DFT results

The (031) surface of TbPdGe (space group Imm2) was studied in r²SCAN, where its specific surface energy equals 1.18 J/m2. Within r²SCAN, monoclinic Ti₄₇In₁₆Sb (space group #8) is found to have a volumetric mass density of 5.94 g/cc, a ΔE vs. competing phases of 25 meV/atom, a cohesive energy of 4.27 eV/atom and an electronic DOS g(EF) of 0.57 per eV per atom. The (001) surface of BaYFe2O5 (space group Pmma) was studied in r²SCAN, where its specific surface energy equals 0.72 J/m2. Within r²SCAN, an orthorhombic NiTi₂O₅(110) slab (space group #63) is found to have an adsorption energy of CO calculated with the r²SCAN functional of -0.643 eV. Mn2RuSi (space group F-43m) was studied in r²SCAN, where its magnetic moment per atom equals 0.00 μB per atom. Within r²SCAN, orthorhombic Sr₂CuSi₃ (space group #69) is found to have an average energy of a set of vacancies of 2.07 eV. Y3InN2 (space group P63/mmc) was studied in LDA, where its shear modulus μ equals 69 GPa and its Young's modulus equals 172 GPa. tetragonal Nb₂Be (space group #140) was studied in r²SCAN, where its magnetic moment per atom equals 0.00 μB per atom. scheelite-type hafnium germanate was studied in r2SCAN+rVV10, where its degree of elongation of the equilibrium particle shape equals 1, its flatness of the equilibrium crystal shape equals 1.25, its fraction of the Wulff shape covered by the predominant {hkl} family equals 21 %, its area-averaged γ of the equilibrium crystal shape (ECS) equals 1.792 J/m2, its energy of formation of a 5 nm nanocrystal equals -2.759 eV/atom and its sphericity of the Wulff shape equals 0.95. Within r2SCAN+rVV10, hexagonal Ca₅Ni₉P₇ (space group #174) is found to have a shear modulus μ of 44 GPa and a Young's modulus of 113 GPa. Within G₀W₀@r2SCAN, forsterite (Mg2SiO4) (space group Pnma) is found to have a calculated minimum direct band gap (G0W0+SOC) of 8.40 eV and a calculated energy of the minimum direct gap above Eg in G₀W₀ with SO coupling of 0.00 eV. tetragonal CaB₂C₂ (space group #140) was studied in r²SCAN, where its volume equals 10.6 Å3/atom.